First-principles data

compound & symmetry & system & method & remark & binding-energy shift of the Ga 2p photoemission peak from its position in the defect-free material [eV] & initial-state component of the gallium 2p XPS chemical shift, referenced to the defect-free host [eV] & final-state contribution to the Ga 2p core-level shift relative to the perfect crystal [eV] \\
\hline
ZnGaInO4 & P2/m & Y-for-Ga substitution, Ga and Zn ordered in rows, charge 0, atom: Ga with 5 O at 1.86 to 2.20 Å, 4.6 Å from the defect & r2SCAN ΔSCF & such values missed their lab check, which had only other elements & -0.09 & -0.09 & 0.00 \\